Calculated properties

Within DFT (PBEsol), the Va_N^{0} defect (4-fold site) in CoLaN3 in P-1, No. 2 (calculated in a cell of 30 atoms) (remark: doubtful: the cell isn't fully relaxed) is found to have a calculated energy of the lowest unoccupied state relative to the highest occupied state of 0.164 eV.
Within HISS, the Sb_Se defect in a sheet of In2S2Se (x_Sb = 25%) (remark: doubtful: the moment doesn't fit the electron count, so bands are partly filled on this k-mesh) is found to have a calculated energy of the lowest unoccupied state relative to the highest occupied state of 0.000 eV, a net spin magnetisation per cell of 1.5 μ_B and a maximum site-projected spin moment of 0.485 μ_B.
P substituting for O (site 1 of 3) in Sr2MgMoO6 in P-1 (1 in 18) was studied in r2SCAN meta-GGA, where its calculated energy of the lowest unoccupied state relative to the highest occupied state equals 0.614 eV.
Within HSE06 hybrid DFT, the Cd_Ga defect (site 1 of 5) in AlAsGa5N5 in P3m1, No. 156 (1 in every 20 substituted) is found to have a calculated energy of the lowest unoccupied state relative to the highest occupied state of 0.000 eV.
As3In8PSb4 in Pm, No. 6 was studied in B3LYP, where its calculated energy of the lowest unoccupied state relative to the highest occupied state equals 0.195 eV.
The Sn_Si defect in C40 MoSi2 (x_Sn = 16.7%) was studied in r2SCAN meta-GGA, where its calculated energy of the lowest unoccupied state relative to the highest occupied state equals 0.000 eV.
Within DD-RSH-CAM, the Ta_In defect in β-InSe (1 in every 16 substituted) is found to have a calculated energy of the lowest unoccupied state relative to the highest occupied state of 1.028 eV, a net spin magnetisation per cell of 2 μ_B and a maximum site-projected spin moment of 1.264 μ_B.
Within vdW-DF-cx, S2Se4Sn2Ti in Cm, No. 8 is found to have a calculated energy of the lowest unoccupied state relative to the highest occupied state of 0.063 eV.
Cl substituting for As in zinc-blende GaAs in F-43m (1 in 27) was studied in DFT-LDA, where its calculated energy of the lowest unoccupied state relative to the highest occupied state equals 0.000 eV.
Within DFT-LDA, In5Ga2As7 in P1 (remark: doubtful: the k-points may have missed a band edge, or a crossing of bands) is found to have a calculated energy of the lowest unoccupied state relative to the highest occupied state of 0.054 eV.
Within HSE06 hybrid DFT, the Al_Cu defect in CuF6Pb in P-1, No. 2 (1 in every 4 substituted) is found to have a calculated energy of the lowest unoccupied state relative to the highest occupied state of 1.249 eV, a net spin magnetisation per cell of 2 μ_B and a maximum site-projected spin moment of 0.836 μ_B.
Within r2SCAN meta-GGA, the Va_O^{0} defect (next to 2 Al and 2 Ni) in Al2NiO4 in Imma, No. 74 (calculated in a cell of 28 atoms) is found to have a calculated energy of the lowest unoccupied state relative to the highest occupied state of 0.637 eV.
Within HSE06 hybrid DFT, the Va_F^{0} defect (3-fold site) in Ba2CuF6 in Cmce, No. 64 (calculated in a cell of 36 atoms) is found to have a calculated energy of the lowest unoccupied state relative to the highest occupied state of 0.084 eV, a net spin magnetisation per cell of 3 μ_B and a maximum site-projected spin moment of 0.806 μ_B.
A neutral Sn vacancy (next to 3 Ge and 1 Sn) in Sn2Ge2Si3 in Cm (42-atom cell) was studied in r2SCAN meta-GGA, where its calculated energy of the lowest unoccupied state relative to the highest occupied state equals 0.000 eV.
The As_Se defect (3-fold site) in In2Se3Zr in P2_1/m, No. 11 (1 in every 12 substituted) was studied in SCAN+rVV10, where its calculated energy of the lowest unoccupied state relative to the highest occupied state equals 0.000 eV.
Within DFT (PBEsol), the Rb_i^{0} defect in RbTe in P-62m, No. 189 (calculated in a cell of 36 atoms) is found to have a calculated energy of the lowest unoccupied state relative to the highest occupied state of 0.000 eV.
The Rh_Ta defect in O5Ta2 in Pmmn, No. 59 (x_Rh = 25%) was studied in DD-r2SCANH (remark: doubtful: the moment doesn't fit the electron count, so bands are partly filled on this k-mesh), where its calculated energy of the lowest unoccupied state relative to the highest occupied state equals 0.000 eV, its net spin magnetisation per cell equals 1.625 μ_B and its maximum site-projected spin moment equals 0.701 μ_B.
The Ni_Ga defect in Ga2In3P2Sb3 in C2, No. 5 (1 in every 6 substituted) was studied in HSE06 hybrid DFT, where its calculated energy of the lowest unoccupied state relative to the highest occupied state equals 0.000 eV and its calculated max. energy gap near E_F equals 0.235 eV.
Within rVV10, the Va_Se^{0} defect (site 2 of 3) in SSb6Se3Te5 in P1, No. 1 (calculated in a cell of 30 atoms) is found to have a calculated energy of the lowest unoccupied state relative to the highest occupied state of 0.196 eV.
Within r2SCAN0, the As_Si defect in Cu2MgS4Si in Pmn2_1, No. 31 (1 in every 4 substituted) is found to have a calculated energy of the lowest unoccupied state relative to the highest occupied state of 1.551 eV, a net spin magnetisation per cell of 0.998 μ_B and a maximum site-projected spin moment of 0.159 μ_B.
Within HISS, the Na_Ba defect (site 1 of 2) in hexagonal BaO3Ti in P6_3/mmc, No. 194 (1 in every 6 substituted) is found to have a calculated energy of the lowest unoccupied state relative to the highest occupied state of 2.814 eV, a net spin magnetisation per cell of 1 μ_B and a maximum site-projected spin moment of 0.845 μ_B.
Within DFT (PBEsol), stannite Cu2CdGeSe4 in I-42m is found to have a calculated energy of the lowest unoccupied state relative to the highest occupied state of 0.017 eV.
The Mg_Ta defect in trirutile NiO6Ta2 (1 in every 8 substituted) was studied in DFT (PBEsol), where its calculated energy of the lowest unoccupied state relative to the highest occupied state equals 0.110 eV.
The Nb_Ag defect in 2H-AgAlO2 (1 in every 8 substituted) was studied in SCAN+rVV10, where its calculated energy of the lowest unoccupied state relative to the highest occupied state equals 0.078 eV.
Within DFT-LDA, the Al_W defect in 2H-S2W (x_Al = 25%) is found to have a calculated energy of the lowest unoccupied state relative to the highest occupied state of 0.000 eV.
Within DFT (PBEsol), the Va_Cl^{0} defect in cubic AgCl6Cs2Fe (calculated in a cell of 40 atoms) (remark: not the ground state; doubtful: the moment doesn't fit the electron count, so bands are partly filled on this k-mesh) is found to have a calculated energy of the lowest unoccupied state relative to the highest occupied state of 0.000 eV.
Within r2SCAN meta-GGA, the C_N defect in AlNO8SiY4 in P2_1/c, No. 14 (1 in every 4 substituted) is found to have a calculated energy of the lowest unoccupied state relative to the highest occupied state of 1.368 eV.
Within vdW-DF, Al substituting for Te in InSiTe3 in P-31m (1 in 18) is found to have a calculated energy of the lowest unoccupied state relative to the highest occupied state of 0.000 eV.
Within HSE06 hybrid DFT, a neutral Ge vacancy in Hg2SnGeAs4 in I-4 (32-atom cell) is found to have a calculated energy of the lowest unoccupied state relative to the highest occupied state of 0.050 eV.
The Bi_Se defect (site 4 of 5) in CdHg3Se5Zn in Imm2, No. 44 (1 in every 15 substituted) was studied in HSE06 hybrid DFT, where its calculated energy of the lowest unoccupied state relative to the highest occupied state equals 0.000 eV.
Within DFT (PBEsol), the Va_Ba^{0} defect in SrSi2-type BaSi2 (calculated in a cell of 48 atoms) is found to have a calculated energy of the lowest unoccupied state relative to the highest occupied state of 0.000 eV.
Within r2SCAN0, the Nb_Ti defect in O7Ti2V2 in C2/m, No. 12 (1 in every 6 substituted) (remark: doubtful: the k-mesh, or the interpolation on it, may be too coarse) is found to have a calculated energy of the lowest unoccupied state relative to the highest occupied state of 0.797 eV.